Simulation summary

Within one-shot HSE06 on r2SCAN+rVV10 orbitals and geometries, a free-standing Hf0.5Zr0.5O2 slab (parent phase: polar orthorhombic Pca21, orientation: (111), cation layers: 10) (polar axis c, Hf and Zr in alternate planes, bare) (remark: not checked against measurements; the k-mesh can miss a band edge) is found to have an electron affinity from the bulk CBM at the positive polar surface of 0.29 eV and a χ (bulk CBM, P⁻ surface) of 4.26 eV.

Within one-shot HSE06 on r2SCAN+rVV10 orbitals and geometries, a substrate-free ZrO2 film 8 cation layers thick, cut parallel to the (100) plane of the tetragonal P42/nmc crystal (indexed on a 3.6 × 3.6 × 5.2 Å cell, with 3 × (O added as a peroxide) on each face per 37 Å² cell) (remark: not checked against measurements; it may have no barrier to the lower form; only metastable; the k-mesh can miss a band edge) is found to have an electron affinity χ referenced to the bulk CBM on the side with the higher vacuum level of 3.87 eV and a χ (bulk CBM, lower-E_vac side) of 3.48 eV.

Within r2SCAN+rVV10, a free-standing (100) film of 6 cation layers cut from rutile (P42/mnm) TiO2 (2×2 cell, with 1 × (3 O replaced by 2 N) on each face per 54 Å² cell) (remark: not checked against measurements; the k-mesh can miss a band edge) is found to have an electron affinity χ referenced to the bulk CBM on the side with the higher vacuum level of 5.19 eV and a χ (bulk CBM, lower-E_vac side) of 5.14 eV.

Within HSE06 on r2SCAN+rVV10 geometries, a free-standing (110) film of 6 cation layers cut from tetragonal (P42/nmc) HfO2 (indexed on a 3.6 × 3.6 × 5.2 Å cell, with 2 NH3 taken up on each face per 26 Å² cell) (remark: not checked against measurements; it may have no barrier to the lower form; sensitive to the arrangement of H; only metastable; the k-mesh can miss a band edge) is found to have a bulk-referenced electron affinity (average of the two surfaces) of -0.04 eV.